Calculated properties

When MgCd4ZnTe6 (space group Cm) is calculated with HSE, the calculated widest gap near the Fermi level is 1.696 eV and the calculated gap between filled and empty levels is 1.696 eV.